Calculated properties

[HSE06 on r²SCAN geometries] InP (F-43m), Mg on In's site at the In core of the 90° Shockley partial, Burgers vector 1/6⟨112⟩, line along ⟨110⟩, glide plane (111), core structure: glide set, with the double-period reconstruction, one defect per 16.7 Å of line (remark: not checked against measurements): stable q (core site, EF 64% of the way from VBM to CBM) = 1 e, most stable charge state in the bulk with the Fermi level 64% of the way up the gap = -1 e
[rev-vdW-DF2] Si2H6* on Si-precovered Ni-terminated δ-Ni2Si(100) (cell axes ordered b < a < c, 13.4 Si per nm²), 1.05 nm² cell (remark: this method missed its lab check on clean surfaces; it may split as it lands; it binds differently on the clean surface): adsorption energy penalty vs. the clean surface (positive = weaker binding) = 2.55 eV
[HSE] luzonite Ga0.75Al0.25As, interstitial magnesium, an ordered alloy: nearest-neighbor Mg-As distance (charge state +2) = 2.53 Å
[DD-r²SCAN] cubic Y2O3 (Ia-3), Sb on Y's site, on the Y site with 6 O neighbours at a mean 2.28 Å, net spin 1 μB at charge +1 and 0 μB at charge 0 (remark: one charge is never the lowest (negative U)): (0/+1) charge transition level above the VBM = 3.37 eV, (0/+1) charge transition level below the CBM = 3.45 eV
[CCSD(T)//ωB97X-D3(BJ)] gas-phase oxidative addition CuCp + SiH2Cl2 → Cu(SiH2Cl)CpCl (remark: the same calculation in ωB97M-V missed its lab check on transition metals' reaction enthalpies; a species has a lower, rearranged form; the bond is only partly broken in the product): ΔrH(298 K) = -62.7 kJ mol⁻¹
[r²SCAN on HSE06 geometries] hexagonal BN, aluminum–vacancy complex (Al_B–V_N), at the measured lattice, charge 0, spin 1/2, about C2 symmetry, nucleus: B with 3 N at 1.44 Å, 2.47 Å from the atom with the most spin, mean of 2 alike (remark: in a test radical the isotropic part was over 25% off the all-electron value): isotropic hyperfine parameter a for ¹¹B = 15.1 MHz, ¹¹B anisotropic hyperfine constant b (A∥ = a + 2b) = 1.84 MHz
[rev-vdW-DF2//r²SCAN+rVV10] hydroxylated β-Ga2O3(010), with 5.8 terminal OH and 5.8 bridging OH per nm², reaction O-H* + Ta(NMe2)5 → O-Ta(NMe2)4* + HNMe2 (first ligand exchange), 1.37 nm² cell (remark: not checked against measurements): binding energy before reaction (negative if bound) = -0.88 eV, E_rxn at the most stable site found (separated products vs. separated reactants) = -1.21 eV
[r²SCAN] Ir diffusion along the symmetric tilt grain boundary of hcp Ru with boundary plane (10-11) and tilt axis [1-210] (remark: this method missed its lab check): Ir_Ru–V_Ru pair migration barrier along [1-210] = 1.97 eV, Ir_Ru–V_Ru pair migration barrier along [10-1-2] = 2.72 eV